Calculated properties

Calculations on orthorhombic Hf2B3C [Imm2] with GGA-PBEsol yield a softest optical mode frequency at q = 0 (negative if unstable) of 120.8 cm⁻¹. With PET-OMAD-S (machine-learned potential), we obtain for monoclinic GaAl3N4 [Cm] (-1.5% equibiaxial strain in (001)) a cell volume per atom of 10.5 Å3/atom. Calculations on hexagonal Sc2PBi [P6_3/mmc] (0.5 GPa) with vdW-DF3-opt1 yield an average DOS within approximately ±0.2 eV of the Fermi level of 0.621 states/eV per atom. With DD-RSH-CAM, we obtain for monoclinic Ga2Al2P3Sb [C2] (1.5 GPa) (remark: doubtful: the k-points may have missed a band edge, or a crossing of bands) a calculated band gap Eg of 1.75 eV. With GGA-PBEsol, we obtain for trigonal Al2TaC3 [P-3m1] an elastic stiffness constant C33 of 385.2 GPa, an elastic stiffness constant C44 of 88.26 GPa, a polycrystalline Poisson's ratio ν (Hill average) of 0.286, a polycrystalline longitudinal sound velocity of 7.204 km/s, a transverse acoustic velocity vT in polycrystalline form of 3.945 km/s and a Debye characteristic temperature from elastic data of 604.3 K. Calculations on monoclinic Ba2CaSnTe4 [P2/m] with GGA-PBEsol yield a shear modulus (VRH average) of 19.94 GPa, a modulus of elasticity (Hill average) of 50.73 GPa, a polycrystalline Poisson's ratio ν (Hill average) of 0.272, a polycrystalline longitudinal sound velocity of 3.439 km/s and a transverse acoustic velocity vT in polycrystalline form of 1.925 km/s. With HSE03, we obtain for trigonal Pb2GeSn [P3m1] a calculated band gap Eg of 0.00 eV. Calculations on rhombohedral LaNiZnSi [R3m] with GGA-PBEsol yield an orientationally averaged ρλ figure of merit of 13.85 10⁻¹⁶ Ω m², a (ρλ)_ab of 12.95 10⁻¹⁶ Ω m², a c-axis resistivity scaling figure of merit (ρ0λ) of 16.09 10⁻¹⁶ Ω m², a polycrystalline Poisson's ratio ν (Hill average) of 0.310, a polycrystalline longitudinal sound velocity of 4.765 km/s and a transverse acoustic velocity vT in polycrystalline form of 2.501 km/s.